Simulation summary

formula & space group & case & theory & remark & result \\
\hline
chlorinated rutile TiO2(110), with 2.6 terminal Cl and 2.6 bridging Cl per nm² & - & recoil ejection of TiCl from the surface, surface-normal impulse toward the vacuum on all of TiCl, linked to the slab by 5 Ti–O bonds, its Ti located 2.21 Å below the uppermost atom, 1.15 nm² cell at 0 K & r2SCAN+rVV10 on r2SCAN geometries & not checked against measurements & ΔE for removal of neutral TiCl to infinity (all atoms frozen) 16.85 eV \\
Ge(100)-(2×1) with mixed SH/H termination, one SH and one H on every dimer, all SH on a common side of the row & - & etch step (*Ge)2(*GeH)Ge(SH) + HF(g) + HF(g) → (*Ge)2(*GeH)GeF + HF(g) + H2S(g) (HF replacing SH, with a second HF as the proton's relay), site Ge, bonds at the start: S 2.26 Å, Ge 2.45 Å, Ge 2.46 Å, Ge 2.50 Å, 1.28 nm² cell & r2SCAN+rVV10 & not checked against measurements & co-adsorption energy of both molecules before reaction (negative if bound) -1.04 eV \\
polar orthorhombic (Pca21) Hf0.25Zr0.75O2 with Mg on 3.12% of the cation sites and compensating vacancies on 1.56% of the O sites & - & stress-free, one quasi-random Zr24Hf7MgO63 cell, single domain, axis 1 the long one and 3 along the polarization as counted from fluorite & HSE06 & not checked against measurements & elastic tensor component C$_{11}$ 338 GPa; elastic tensor component C$_{22}$ 393 GPa; elastic tensor component C$_{33}$ 395 GPa; elastic tensor component C$_{23}$ 128 GPa; elastic tensor component C$_{13}$ 97 GPa; elastic tensor component C$_{12}$ 128 GPa \\
first intermediate in the aqueous cleavage of the Si-B bond of SiF3-BH3⁻ (a cluster model of boron-doped silicon) by HF & - & 3 further explicit waters, etchant at 1 mol/L, associative path; at this point: adduct & ωB97M-V/SMD//B3LYP-D4 & - & Wiberg index of the scissile Si–B bond to the leaving group 0.96; IAO partial charge of the central Si 1.73 e; net atomic charge of the leaving B from IAO population analysis -0.84 e \\
the aqueous cleavage of the Si-O bond of Si(CH3)(OH)2-OSiH3 (a cluster model of a low-k organosilicate) by H3PO4 & - & no further explicit waters, etchant at 1 mol/L, direct path with no adduct & ωB97M-V/SMD//B3LYP-D4 & this method missed its lab check & gas-phase electronic energy term in the Gibbs free energy barrier ΔG‡ at 25 °C -4.5 kJ mol⁻¹; solvation part of ΔG$_{act}$ (continuum model, T = 25 °C) 41.3 kJ mol⁻¹; ZPE contribution to ΔG‡ at 25 °C 8.8 kJ mol⁻¹; thermal enthalpy correction to ΔG‡ (excluding ZPE) at 25 °C -2.3 kJ mol⁻¹; entropic component of the activation free energy (−TΔS, 25 °C) 55.6 kJ mol⁻¹ \\
amorphous GeS$_{2}$ network & - & one Xe atom, lowest-energy solute site in one amorphous cell, centred 3.71 Å from the nearest atom of the solute-free host, minimum solute–host separation r(Xe–S) = 3.74 Å & PBE0-D3(BJ) on r2SCAN+rVV10 geometries & not checked against measurements; a learned potential made the glass & incorporation energy E$_{inc}$ (free-gas reference, negative means bound) -0.48 eV \\
the aqueous cleavage of the Si-N bond of SiF3-NHCH3 (a cluster model of SiCN) by HF with H3O⁺ & - & 3 further explicit waters, etchant at 1 mol/L, its parts already together, associative path & ωB97M-V/C-PCM//B3LYP-D4 & this method missed its lab check; no saddle was found, so a constrained structure stands in for it; in ωB97M-V/SMD it lies below a neighboring minimum, so is no barrier from that side & Gibbs energy of activation Δ‡G for TS1 measured from the isolated reactants (formation of the Si-O bond, 25 °C) 25.8 kJ mol⁻¹ \\
gaseous Ir(acac)(CO) & - & name: (acetylacetonato)(carbonyl)iridium & G0W0@ωB97X-D3(BJ)//ωB97X-D3(BJ) & not checked against measurements & IE of occupied level 19, numbered from the top with degenerate levels merged 17.3 eV; IE of occupied level 20, numbered from the top with degenerate levels merged 18.0 eV; IE of occupied level 21, numbered from the top with degenerate levels merged 18.9 eV; IE of occupied level 22, numbered from the top with degenerate levels merged 19.8 eV; IE of occupied level 23, numbered from the top with degenerate levels merged 23.0 eV; IE of occupied level 24, numbered from the top with degenerate levels merged 24.3 eV \\
α-quartz SiO2(0001) with 9.7 geminal silanols per nm², after 6.3 exchanges per nm² of OH for Cl & - & one impact of a neutral 25 eV Ar atom, incident along the normal, aimed at a point 0.1 Å from the highest Si atom, on a line that passes 1.97 Å from Cl 2.7 Å above the top and 1.32 Å from H 1.7 Å above the top, slab at 0 K & r2SCAN & not checked against measurements; one trajectory, not a mean; too near zero to tell its sign & net energy change of the relaxed slab plus any departed species at rest, relative to the pristine slab and the free projectile 0.23 eV \\
Au & Fm-3m & vacancy-mediated migration of W, replacing gold, with a gold-site vacancy as its partner & optB86b-vdW on r2SCAN geometries & not checked against measurements & migration barrier in all three dimensions 1.71 eV; maximum saddle-point energy of the dopant-moving jumps, with the lowest dopant–vacancy pair as zero 1.71 eV; vacancy–solute binding energy, positive for attraction 0.05 eV \\
substitutional Rh atom in the top layer of Mo(111) & - & - & BEEF-vdW on rescaled rev-vdW-DF2 geometries & the same calculation in rev-vdW-DF2 missed its lab check on pure metals & ΔE$_{sub}$ (Rh from Rh(s), Mo to Mo(s)) -0.69 eV; energy change on moving the impurity to this site from an equivalent site 5.2 Å below the surface -1.32 eV \\
one adsorbed Rh atom on an Pt(100) substrate & - & - & transition-state theory on r2SCAN+rVV10 & this method missed its lab check on barriers; functionals disagree on its spin & adatom hop rate per path along the easy diffusion direction at 25 °C 1e-07 s⁻¹; adatom hop rate per path along the easy diffusion direction at 100 °C 0.00085 s⁻¹; adatom hop rate per path along the easy diffusion direction at 250 °C 25 s⁻¹; adatom hop rate per path along the easy diffusion direction at 400 °C 7400 s⁻¹ \\
gas-phase dissociative ionization e⁻ + Si(GeH3)(NMe2)3 → Si(GeH3)(NMe2)2 + NMe2⁺ (rearranged) + 2 e⁻ & - & - & PBE0-D3(BJ)//ωB97X-D3(BJ) & not checked against measurements & thermodynamic threshold energy at 0 K 9.65 eV \\
reaction SiH3CH3* → CH3* + SiH3* on Si-terminated MnP-type RhSi(011) (axes b < a < c) precovered with 8.8 Cl per nm² & - & slab cell with a surface area of 1.58 nm² & RPBE//rev-vdW-DF2 & a pose with a barely broken bond is lower; an adsorbed state may be short-lived; the saddle has no imaginary mode on a rigid slab; the reactant is unbound in this method, so this means little & activation barrier relative to the adsorbed reactant 2.06 eV \\
amorphous In-Ga-Zn oxide (In:Ga:Zn = 1:4:1) & - & In atom (bonded to 5 O; 2.52 Å from the defect) at interstitial H (charge +1; as a hydroxyl; nearest metals Ga at 2.3 Å, In at 2.5 Å, In at 2.5 Å, Ga at 2.6 Å and Ga at 2.8 Å) & HSE06 on r2SCAN geometries & such values missed their lab check, which had only other elements; a learned potential made the glass & C_Q(¹¹⁵In) 216 MHz \\
CoCl2(10-14) with one added CoCl2 unit & - & ligand transfer Cl* + Hacac → acac* + HCl, which hands acac to the added Co atom (originally bonded to 4 Cl), 1.49 nm² cell & HSE06-D3(BJ)//r2SCAN+rVV10 & r2SCAN+rVV10 missed its lab check on barriers; a higher saddle may lie on the way & activation energy from the adsorbed state 0.78 eV; saddle-point energy relative to the separated reactants -0.67 eV; energy barrier of the back reaction from the adsorbed products 0.26 eV; overall activation energy with desorption included, taken as the largest climb from any state to a later one 0.84 eV \\
zircon-type HfSiO$_{4}$ & - & vanadium incorporated on the Si sublattice & DD-RSH-CAM & - & nearest-neighbour V–O distance, charge state -2 1.90 Å; off-centre displacement of the V atom at charge -2 0.00 Å; nearest-neighbour V–O distance, charge state -3 1.90 Å; off-centre displacement of the V atom at charge -3 0.04 Å \\
o-ZrO$_{2}$ (Pca2_1) anion-doped with Se on 1.56% of the anion sublattice & - & uniform switching with interconversion of polar and spacer layers, Zr$_{32}$O$_{63}$Se supercell, no external stress & r2SCAN+rVV10 & - & mean anion travel with respect to the cation sublattice 0.565 Å; average dynamical charge per anion along the switching path -1.96 e \\
gas-phase oxidative addition Ir(Me-amd)(CO) + H2 → IrH2(Me-amd)(CO) & - & Me-amd: N,N'-dimethylacetamidinate & PW6B95-D3(BJ)//ωB97X-D3(BJ) & the same calculation in ωB97M-V missed its lab check on activation energies; a lower saddle may exist & TS enthalpy at 298 K relative to separated reactants (singlet pathway, step 2 of 2) -111.9 kJ mol⁻¹ \\
hydrogen-terminated silicon (100)-(2×1) with one hydrogen atom at each end of every dimer & - & band of the bend of SiH bonded to three Si (8 modes per cell) at the reacting site after the step Si-H* + MoOCl4 → Si-MoOCl3* + HCl, 1.2 nm² per periodic cell & r2SCAN+rVV10 & the product may have lower forms & lowest harmonic frequency in the band 598 cm-1; highest harmonic normal-mode frequency within the band 653 cm-1 \\
amorphous Al$_{2}$O$_{3}$ sandwiched between Mo(110) electrodes with 6.2 additional O atoms/nm² & - & interstitial B (1.2 Å outside the electrode's outer plane; nearest its centre are B at 0.0 Å, O at 1.4 Å and Mo at 2.2 Å) in a stack & PBEsol on r2SCAN geometries & atoms' shifts narrowly missed their lab check; one small model of the interface; the stack has a lower, rebuilt form; includes a wider rearrangement of the stack; atoms move off their sites & initial-state O 1s XPS shift produced by the defect at a single atomic site 1.4 Å from its center -0.39 eV; initial-state Mo 3d XPS shift produced by the defect at a single atomic site 2.2 Å from its center -0.67 eV; defect-induced Mo 3d core-level binding energy shift (initial-state approximation, mean of 2 atoms at 2.3 Å from the defect centre) -0.34 eV; initial-state Mo 3d XPS shift produced by the defect at a single atomic site 2.6 Å from its center 0.13 eV; initial-state Al 2p XPS shift produced by the defect at a single atomic site 2.7 Å from its center -0.54 eV; defect-induced O 1s core-level binding energy shift (initial-state approximation, mean of 2 atoms at 2.9 Å from the defect centre) -0.10 eV \\
ferroelectric LiNbO$_{3}$ & R3c & B incorporated on the Nb sublattice (B$_{Nb}$) & r2SCAN & - & Q$_{Bader}$(B), q = +4 2.42 e; Q$_{Bader}$(B), q = +3 2.43 e; Q$_{Bader}$(B), q = -2 2.42 e \\
initially unpassivated 4H-SiC(11-20) with 7.5 nm⁻² adsorbed H & - & 1.07 nm² slab cell & rev-vdW-DF2//r2SCAN+rVV10 & r2SCAN+rVV10 missed its lab check on level shifts & vacuum level shift relative to the unmodified surface, referenced to the electrostatic potential deep in the slab -0.57 eV \\
O vacancy near the interface of HfO2/SiO2 on Si(001) (model 2) & - & 3.1 Å into the amorphous HfO2 from interface 3, the second interface of SiO2 with HfO2, at a site bonded to 3 Hf, Fermi level at the VBM of Si, against O2 molecules & HISS & one site in one model; not converged with the cell's size; not checked against measurements & formation energy, charge state +1 5.02 eV \\